Computed values

1. ordered GaP$_{0.2}$Sb$_{0.8}$ (R3m): DFT (LDA) formation enthalpy -0.16 eV atom⁻¹
2. TaCo2In (Fm-3m): DFT (LDA) (remark: doubtful) formation enthalpy -0.17 eV atom⁻¹
3. Ca$_3$PbS$_4$ (P4/mmm): DFT-PBEsol formation enthalpy -1.79 eV atom⁻¹
4. ScAlF6 (Fm-3m): DFT-r2SCAN formation enthalpy -4.07 eV atom⁻¹
5. BiSb$_3$O$_2$Se$_4$ (Cm): DFT-PBEsol formation enthalpy -0.55 eV atom⁻¹
6. NbMoS$_3$Se (P3m1): r2SCAN+D3(BJ) formation enthalpy -1.09 eV atom⁻¹
7. ordered BaSe$_{0.25}$Te$_{0.75}$ (Cmmm): DFT-HSE06 formation enthalpy -2.10 eV atom⁻¹
8. ordered AlP$_{0.8}$As$_{0.2}$ (R3m): DFT-HSE06 (remark: doubtful: it includes the strain energy of another functional's geometry) formation enthalpy -0.71 eV atom⁻¹
9. Mg$_6$Pd$_2$Zn (P-3m1): PET-MAD-S 1.6 (machine-learned potential) formation enthalpy -0.35 eV atom⁻¹
10. MgZn$_3$Se$_3$Te (R3m): mBEEF (remark: doubtful: it includes the strain energy of another functional's geometry) formation enthalpy -0.82 eV atom⁻¹
11. In3Ga2N4As (R3m): PET-OMAD-S (machine-learned potential) formation enthalpy -0.09 eV atom⁻¹
12. MnRh$_4$ (I4/m): rMS-RPBEl (remark: not the ground state) formation enthalpy -0.14 eV atom⁻¹
13. Sc$_3$InGaN$_5$ (Imm2): PET-OMAD-S (machine-learned potential) formation enthalpy -1.22 eV atom⁻¹
14. Ba2SrCaCd (P4/mmm): r2SCAN-L (remark: doubtful: it includes the strain energy of another functional's geometry) formation enthalpy -0.01 eV atom⁻¹
15. CaYGaSi (Amm2): DFT-r2SCAN formation enthalpy -0.71 eV atom⁻¹
16. Hf$_2$TaCN$_2$ (I4mm): vdW-DF3-opt1 formation enthalpy -1.48 eV atom⁻¹